Computed values

Task: estimate the HSE result for N_i point defect near the SiO₂-on-Si₃N₄ interface (1.1 Å from interface 2 on the a-SiO₂ side, q = +1: 1 N + 1 Si neighbours, q = -3: 3 Si neighbours) (remark: one site in one model; its depth differs with its charge; this method missed its lab check).
Answer: transition level above valence band of amorphous Si3N4 (+1/-1) 0.65 eV, transition level below conduction band of amorphous Si3N4 (+1/-1) 3.80 eV, transition level above valence band of amorphous SiO2 (+1/-1) 2.98 eV and transition level below conduction band of amorphous SiO2 (+1/-1) 4.49 eV